Computed values

| crystal | symmetry | theory | aggregate shear-wave velocity VS [km/s] | Debye temperature ΘD from the average sound velocity [K] |
|---|---|---|---|---|
| TaNb5 | F-43m | MACE-MPA-0 (machine-learned potential) | 2.070 | 261.9 |
| Nb4NiPt | P4mm | DFT-r2SCAN | 2.319 | 306.4 |
| LaPtAu3 | Imm2 | DFT-PBEsol | 1.117 | 138.3 |
| Al5GaP4As2 | Cm | MACE-MPA-0 (machine-learned potential) | 3.674 | 439.2 |
| Ba7SrPd2Au6 | Fmm2 | MACE-MPA-0 (machine-learned potential) | 1.361 | 140.3 |
| Y4ScGa3C4O4 | Pm | SevenNet-0 (machine-learned potential) | 3.438 | 470.2 |
| La4AlIn3Se8 | Cm | PET-OMat-S (machine-learned potential) | 2.205 | 244.7 |
| PdNiPtSi2 | Pmc21 | DFT-HSE06 | 2.262 | 322.0 |
| HfTi3Ni4Ga2Bi2 | C2 | SevenNet-l3i5 (machine-learned potential) | 1.790 | 230.7 |
| NbVMoSi | Ama2 | PET-OMat-S (machine-learned potential) | 3.611 | 487.2 |
| Zr4Pd2Bi3Sb3 | Fmm2 | PET-OMat-S (machine-learned potential) | 1.736 | 202.4 |
| Sc4SbTe3S | Cm | PET-OMat-S (machine-learned potential) | 2.489 | 276.7 |
| Ti2CoNiPt4Al4 | Cm | DFT-PBEsol | 2.649 | 367.4 |
| Cs2Li2CdHgSe4 | C222 | DFT-r2SCAN | 1.662 | 179.0 |
| Zr3Te2Se | R32 | PET-OMAD-S (machine-learned potential) | 2.939 | 345.6 |
| V5CrPd2 | P-4m2 | SevenNet-l3i5 (machine-learned potential) | 2.165 | 304.8 |
| Ba4SbAsH2 | Imma | PET-MAD-S 1.6 (machine-learned potential) | 1.936 | 204.9 |
| Hf8NiGe3 | P422 | MACE-MPA-0 (machine-learned potential) | 2.334 | 289.8 |
| HgZn2CdS4 | Pm | PET-MAD-S 1.6+D3(BJ) (machine-learned potential) | 1.937 | 231.3 |
| RbKOsO2F4 | Cm | SevenNet-0 (machine-learned potential) | 1.615 | 210.9 |
| Mn16SiGe | C2/m | SevenNet-l3i5 (machine-learned potential) | 2.823 | 423.8 |
| Rh6CuAg7 | Amm2 | MACE-MPA-0 (machine-learned potential) | 2.111 | 279.8 |
| Y8Cu3Au3Zn2 | I4/mmm | MACE-MPA-0 (machine-learned potential) | 2.127 | 249.9 |
| Cu2CdSiS2Te2 | Fmm2 | DFT-PBEsol | 2.119 | 250.1 |